Calculated properties

substitutional Ti on an Ga site near the amorphous HfO2/amorphous InGa3Zn2O8 interface, 3.0 angstroms inside the InGa3Zn2O8 (amorphous) from interface 1 / HISS (remark: one site in one model; shallow levels aren't counted) / stable charge state q for any E_F in the a-InGa3Zn2O8 gap 1 e